Calculated properties

| crystal | symmetry | system | method | remark | ¹¹⁵In nuclear quadrupole coupling constant [MHz] | spin-up minus spin-down electron count in the atom's Voronoi cell [electrons] |
|---|---|---|---|---|---|---|
| InGaZnO4 | P2/m | Ir on Ga's site, Ga and Zn ordered in rows, charge +3, spin 1/2, about Cs symmetry, nucleus: In with 6 O at 2.15 to 2.33 Å, 3.73 Å from the atom with the most spin | PBEsol on HSE06 geometries | - | 205 | -0.001 |
| bixbyite In2O3 | Ia-3 | Mg on In's site, charge +1, spin 1, on the In site with 6 O at a mean 2.19 Å, about C1 symmetry, nucleus: In with 5 O at 2.08 to 2.20 Å, 2.53 Å from the atom with the most spin | PBEsol on HSE06 geometries | a lower, rearranged state exists | -120 | -0.001 |